| formula | symmetry | method | result |
|---|---|---|---|
| Rh6GaSn | Cmmm | r²SCAN | average bond length from Ga to its 12 closest atoms 2.721 angstrom |
| BaLuCu2Ge2 | P-3m1 | PBEsol | resistivity–mean free path product in the basal plane 21.00 10⁻¹⁶ Ω m²; bulk resistivity × MFP, c direction 29.41 10⁻¹⁶ Ω m²; Poisson's ratio (Voigt–Reuss–Hill average) 0.241; polycrystalline longitudinal sound velocity 4.104 km/s; transverse sound velocity vt of the polycrystalline aggregate 2.396 km/s; Debye temperature from elastic wave velocities 287.3 K |